{"compound": "the hcp Ru(0001) / MnP-type NiSi(010) junction", "system": "listed from the bottom up, matched at 13:3 surface cells, strained by up to 2.8%, each crystal's close-packed rows turned from the last one's by 3°", "method": "r²SCAN", "remark": "an idealized interface; a lower structure may exist", "net Bader charge per area of the lower Ru [e/nm²]": -2.1, "net Bader charge per area of the upper NiSi [e/nm²]": 2.1}